Crystal	Symmetry	Case	Method	Seebeck coefficient without doping at 300 K, with scattering in proportion to the density of states [μV/K]
Pd3Si	Pnma	temperature: 300	scattering in proportion to the density of states in r2SCAN with spin-orbit coupling	-1